Calculated properties

Formula  Space group  Theory  Remark  Energy of mixing from AlTaS4 and AlTaSe4 in the P2/m structure [meV/atom]
AlTaSe2S2  P-1, No. 2  DFT-LDA  doubtful: it includes the strain energy of another functional's geometry  4.018